Simulation summary

Mg₈PtZn₂ (C2/m) by DFT-r2SCAN -> formation energy from the elements -0.24 eV per atom
Ca8NiCu2 (C2/m) by r2SCAN+rVV10 -> formation energy from the elements 0.04 eV per atom
KPu₂F₆ (I4/mmm) by r2SCAN+U -> formation energy from the elements -3.78 eV per atom
KLiBaH₄ (Cmcm) by DFT-r2SCAN -> formation energy from the elements -0.50 eV per atom
Fe2PdAl2B2 (Cmmm) by DFT-r2SCAN -> formation energy from the elements -0.46 eV per atom
Ho₃Ir (Pnma) by DFT-r2SCAN -> formation energy from the elements -0.67 eV per atom
Y₄HfAs₅ (I4/m) by DFT-r2SCAN -> formation energy from the elements -1.67 eV per atom
C12H12N4O3 (P-1) by r2SCAN+rVV10 -> formation energy from the elements -0.19 eV per atom
Zr3InN (C2/m) by DFT-r2SCAN -> formation energy from the elements -0.98 eV per atom
Ca₂GeTe₃ (Immm) by r2SCAN+rVV10 -> formation energy from the elements -1.24 eV per atom
AlTa₃S₆ (P6₃/mcm) by DFT-r2SCAN -> formation energy from the elements -1.25 eV per atom
FePdSb₄ (P2/m) by DFT-r2SCAN -> formation energy from the elements -0.14 eV per atom